Rn in Im-3m, #229 by r²SCAN+D3(BJ) -> volume per atom 68.0 Å³/atom
Pd3Ag2Pb in Cmmm, #65 by OFR2 -> volume per atom 16.7 Å³/atom
Mg2BeCd3Te6 in P3m1, #156, biaxially strained by -1.5% in the (0001) plane by HSE06 -> a 4.436 Å, unit cell dimension c 22.53 Å, crystal density 5.019 g/cc, average distance from each atom to its closest neighbor 2.711 Å, shortest Mg–X distance (X in the first shell) 2.756 Å, largest Mg–ligand distance in the first coordination shell 2.798 Å
Ru6CoNi3 in P4mm by r2SCAN -> N(E) within ~0.2 eV of E_F 1.156 states/eV per atom, spin polarization ratio near the Fermi energy -1.42 %, highest spin magnetic moment among all atomic sites 1.725 μ_B
V3Si in I-4, #82, at the lattice parameters of Nb3Si by HSE06 -> N(E) within ~0.4 eV of E_F 0.599 states/eV per atom
Si5Ge6C in Pm, #6 by GFN1-xTB (tight binding) -> volume per atom 21.3 Å³/atom
V2CrS4Se2 in P3m1, #156, biaxially strained by +2.25% in the (0001) plane by PBEsol+DMFT -> long-time d-shell moment in the paramagnet (maximum over sites) 0.533 μ_B, largest instantaneous d-shell moment m_inst 2.065 μ_B, effective mass enhancement 1.540
Cd3Zn3Se5Te in P3m1, #156, biaxially strained by +0.8% in the (0001) plane by HSE06 -> volume per atom 27.3 Å³/atom